Calculated properties

## slab model of the orthorhombic Pca21 ZrO<sub>2</sub> (100) surface (free-standing, 6 cation layers), polar axis c, 1×2 cell, bare, doped with 1 Hf for Zr per 51 Å² cell, dopants in the outermost cation layer
LDA on r2SCAN+rVV10 geometries results
remark: not checked against measurements; the doped film is only metastable
solution energy (taking up monoclinic HfO2 and giving off monoclinic ZrO2): 0.110 eV per Hf
dopant-induced shift in the vacuum-level step ΔE<sub>vac</sub> (dopant side minus far side): 0.04 eV